We ran r2SCAN on NiYGe<sub>2</sub> (Cmcm, No. 63) (+3% biaxial strain in the (010) plane, other dimensions held) and found that its near-Fermi-level density of states (DOS, window half-width ≈ 0.2 eV) is 0.408 states/eV per atom, its total energy per atom referenced to zero strain is 19.48 meV/atom and its average in-plane stress (tensile positive) is 5.722 GPa.
We ran SOGGA on AlTaK<sub>2</sub>O<sub>6</sub> (Fm-3m, No. 225) (-3% uniaxial strain along [001]) and found that its near-Fermi-level density of states (DOS, window half-width ≈ 0.2 eV) is 0.595 states/eV per atom, its total energy per atom referenced to zero strain is 10.12 meV/atom and its σ (uniaxial, tension positive) is -9.431 GPa.
When Ga<sub>2</sub>S<sub>2</sub>Te (R-3m, No. 166) (-3% biaxial strain in the (0001) plane) is calculated with rev-vdW-DF2, the near-Fermi-level density of states (DOS, window half-width ≈ 0.2 eV) is 0.281 states/eV per atom, the total energy per atom referenced to zero strain is 19.56 meV/atom and the average in-plane stress (tensile positive) is -4.544 GPa.
When tin ditelluride (SnTe<sub>2</sub>) (I4/mcm, No. 140) (on the lattice of PbTe2) is calculated with LDA, the near-Fermi-level density of states (DOS, window half-width ≈ 0.2 eV) is 0.221 states/eV per atom, the G<sub>H</sub> is 12.64 GPa, the VRH-averaged elastic modulus E is 34.24 GPa, the c<sub>11</sub> is 57.38 GPa, the c<sub>12</sub> is 49.43 GPa and the c<sub>13</sub> is 26.86 GPa.
When D022 Pd<sub>3</sub>Ta (I4/mmm, No. 139) (at 5 GPa) is calculated with LDA, the near-Fermi-level density of states (DOS, window half-width ≈ 0.2 eV) is 0.365 states/eV per atom and the average electron speed at the Fermi level is 5.289 10⁵ m/s.
We ran PBEsol on ZnPt<sub>4</sub>Co (P4/mmm, No. 123) and found that its near-Fermi-level density of states (DOS, window half-width ≈ 0.2 eV) is 0.740 states/eV per atom, its spin polarization ratio near the Fermi energy is -37.52 %, its maximum local spin moment is 1.950 Bohr magnetons, its orbital moment of the most magnetic element is 0.049 Bohr magnetons, its G<sub>H</sub> is 94.03 GPa and its VRH-averaged elastic modulus E is 250.3 GPa.
When Al<sub>3</sub>Cu<sub>2</sub>Sc (P6/mmm, No. 191) (on the lattice of YCu2Al3) is calculated with r2SCAN, the near-Fermi-level density of states (DOS, window half-width ≈ 0.2 eV) is 0.281 states/eV per atom.
When PdZr<sub>2</sub>Si<sub>2</sub> (P4/mbm, No. 127) is calculated with SOGGA (remark: doubtful: the average over energy may be far from the value at the Fermi level itself, and can even change the other way), the near-Fermi-level density of states (DOS, window half-width ≈ 0.2 eV) is 0.400 states/eV per atom.
When RhMn<sub>3</sub>Ti<sub>4</sub> (P4/mmm, No. 123) (-3% uniaxial strain along [110]) is calculated with r2SCAN-L (remark: doubtful: the average over energy may be far from the value at the Fermi level itself, and can even change the other way), the near-Fermi-level density of states (DOS, window half-width ≈ 0.2 eV) is 0.846 states/eV per atom.
When BiBa<sub>3</sub>As<sub>4</sub> (Immm, No. 71) (+1.5% uniaxial strain along [001]) is calculated with rVV10 (remark: doubtful), the near-Fermi-level density of states (DOS, window half-width ≈ 0.2 eV) is 0.402 states/eV per atom.
When AuNi<sub>3</sub> (I4/mmm, No. 139) is calculated with r2SCAN, the near-Fermi-level density of states (DOS, window half-width ≈ 0.2 eV) is 1.350 states/eV per atom, the spin polarization ratio near the Fermi energy is -76.61 % and the maximum local spin moment is 0.729 Bohr magnetons.
We ran LDA on Hf3Rh2PtAl3 (P-62m) and found that its near-Fermi-level density of states (DOS, window half-width ≈ 0.2 eV) is 0.486 states/eV per atom.
We ran PBEsol on HfTiAsP (P63mc) and found that its near-Fermi-level density of states (DOS, window half-width ≈ 0.2 eV) is 0.286 states/eV per atom, its G<sub>H</sub> is 90.04 GPa, its VRH-averaged elastic modulus E is 223.1 GPa, its c<sub>11</sub> is 223.1 GPa, its c<sub>12</sub> is 88.69 GPa and its c<sub>13</sub> is 103.5 GPa.
We ran PBEsol on Re<sub>5</sub>V<sub>3</sub> (P4/mmm, No. 123) and found that its near-Fermi-level density of states (DOS, window half-width ≈ 0.2 eV) is 0.806 states/eV per atom.
When PtRu (Pm-3m, No. 221) (on the lattice of RuAl) is calculated with r2SCAN-L, the near-Fermi-level density of states (DOS, window half-width ≈ 0.2 eV) is 1.184 states/eV per atom and the average electron speed at the Fermi level is 4.650 10⁵ m/s.
When TiNb<sub>2</sub>GeC<sub>4</sub> (P3m1, No. 156) is calculated with PBEsol, the near-Fermi-level density of states (DOS, window half-width ≈ 0.2 eV) is 0.421 states/eV per atom, the G<sub>H</sub> is 46.69 GPa, the VRH-averaged elastic modulus E is 129.0 GPa, the c<sub>11</sub> is 269.8 GPa, the c<sub>12</sub> is 135.8 GPa and the c<sub>13</sub> is 167.9 GPa.